DFT results

GGA-PBEsol gives rhombohedral MgCaS2 in No. 166 a lowest optical phonon at the zone centre (negative if imaginary) of 174.9 cm⁻¹, a mean lattice thermal conductivity at 300 K of 11.23 W/(m K), a lattice thermal conductivity across the c axis at 300 K of 10.84 W/(m K), a lattice thermal conductivity along the c axis at 300 K of 12.02 W/(m K) and a mean lattice thermal conductivity at 300 K with a single isotope of each element of 11.71 W/(m K).